Calculated properties

Mg₂C (Fm3̄m), -1.5% biaxial strain in the (001) plane by GGA-PBEsol (remark: without LO-TO splitting) -> ω_max(Γ) 429 cm^-1